First-principles data

orthorhombic I [#64] by DFT-PBEsol → optical permittivity ε_opt 16.8